Simulation summary

crystal; symmetry; functional; direction-averaged hole mass mh (harmonic mean) [m_e]; Voigt–Reuss–Hill shear modulus [GPa]; E_VRH [GPa]; Hill-averaged Poisson ratio; polycrystalline longitudinal sound velocity [km s⁻¹]
Cd2Si2P3As; C2; DFT (r2SCAN); 0.260; 40.72; 104.4; 0.282; 5.611